compound  space group  system  experiment  theory  remark  result
AuIn2Sn2  Fmm2  (010)-oriented surface, 9.7 Å thin film  -  DFT (r2SCAN)  doubtful: it includes the strain energy of another functional's geometry  surface formation energy 0.29 J m⁻²
Mg2AsI  P3m1  Au substituting for Mg (3-fold site), 1 in every 18, with -0.75% equibiaxial strain parallel to (0001) in the ordered crystal's frame  -  vdW-DF-cx  -  calculated widest gap in the density of states around EF 0.515 eV; calculated energy gap between occupied and unoccupied states 0.000 eV
PdNi2  C2/c  -  -  EAM (force field)  -  K0 148 GPa
CoNiGeSi  P2_1/m  (001)-oriented surface, 11.7 Å thin film  -  DFT (PBEsol)  -  average nearest-neighbor distance 2.285 Å; slab thickness between the outermost nuclei 10.47 Å; minimum nearest-neighbour distance 2.266 Å
D019 Ni3Sn  -  -  -  DFT (PBE)  doubtful  DOS within ~0.2 eV of EF 0.581 states/eV per atom
BiSbTe3  P2/m  -  -  SevenNet-l3i5+D3(BJ) (machine-learned potential)  -  cell volume per atom 32.5 Å³/atom
Al3As2Bi  I-4m2  (100)-oriented surface, 8.3 Å thin film  -  DFT (PBEsol)  -  electron affinity (EA) 4.22 eV
BP  R-3m  (11-20)-oriented surface, 9.7 Å thin film  -  hybrid DFT (HSE06)  -  electron affinity (EA) 4.68 eV
TaWSe4  P-6m2  As substituting for Se (next to 3 W), biaxial ε∥ = +0.5% on (0001), 25% As  -  r2SCAN+rVV10  -  DOS within ~0.4 eV of EF 0.587 states/eV per atom
ZrSnS2Se2  P2/m  2D form, 3-layer  -  PBE+rVV10L  -  workfunction 6.12 eV
WS2  -  neutral vacancy on the W sublattice in a sheet, 36-atom supercell, S-rich conditions  -  DFT (PBE)  -  formation enthalpy 4.01 eV
rock-salt HfN  -  (001)-oriented surface, 9.0 Å thin film  HfN (Fm-3m): work function = 3.7 eV  DFT (PBEsol)  -  workfunction 2.23 eV
ordered Hf1.75Ti0.25CN  Pmm2  Zr substituting for Hf (site 5 of 5), 1 out of 14  -  WC  doubtful: it includes the strain energy of another functional's geometry  substitutional energy 0.12 eV
ilmenite-type CdSnO3  -  -  -  DFT (r2SCAN)  -  cell volume per atom 13.1 Å³/atom
LiMnO2  P2/c  neutral interstitial Li, supercell size: 32 atoms  -  hybrid DFT (HSE06)  -  calculated widest gap in the density of states around EF 2.179 eV; calculated energy gap between occupied and unoccupied states 0.000 eV; largest local magnetic moment (spin contribution) 4.151 Bohr magnetons
SnGeSi4O12  C2  -  -  DFT (PBEsol)  -  crystal density 3.364 g/cm³; average nearest-neighbor distance 1.651 Å; unit cell dimension a 14.21 Å; lattice parameter b 4.894 Å; c lattice constant 8.987 Å; cell angle beta (conventional cell) 128.5 degrees
Y3TlZnP4  P-43m  neutral vacancy on the Y sublattice, supercell size: 36 atoms  -  DFT (PBE)  -  largest local magnetic moment (spin contribution) 0.039 Bohr magnetons
Cd6SSe3Te2  P3m1  -  -  MACE-MPA-0 (machine-learned potential)  -  formation enthalpy -0.57 eV/atom
ordered Ge0.25Si0.75  P3m1  neutral vacancy on the Si sublattice (site 7 of 9), supercell size: 48 atoms  -  hybrid DFT (HSE06)  doubtful: the moment doesn't fit the electron count, so bands are partly filled on this k-mesh  calculated energy gap between occupied and unoccupied states 0.000 eV; cell spin magnetic moment 0.518 Bohr magnetons; largest local magnetic moment (spin contribution) 0.075 Bohr magnetons
IrPd2NiGe2  P21/m  neutral Ni-on-Ge antisite (next to 3 Ir, 1 Ni and 5 Pd), 24-atom cell, from the pure elements  -  DFT (r2SCAN)  doubtful: it includes the strain energy of another functional's geometry  formation enthalpy 2.24 eV
MgAl2  P-3m1  neutral vacancy on the Al sublattice, supercell size: 27 atoms  -  DFT (PBE)  -  DOS within ~0.4 eV of EF 0.382 states/eV per atom
lautite (CuAsS)  -  neutral Ar at an interstitial site, 24-atom host supercell, chemical potentials taken from the elemental phases  -  DFT (PBEsol)  -  formation enthalpy 3.22 eV
LuTlAsCl  R3m  -  -  PBE+D3(BJ)  -  hole conductivity effective mass (directional harmonic mean) 0.834 m_e; G_Hill 13.49 GPa; E_VRH 33.99 GPa; c11 67.52 GPa; c12 16.32 GPa
OsRuB4  Pmm2  -  -  PET-OMat-S (machine-learned potential)  -  lowest optical phonon frequency at Γ (imaginary shown as negative) 130.3 cm⁻¹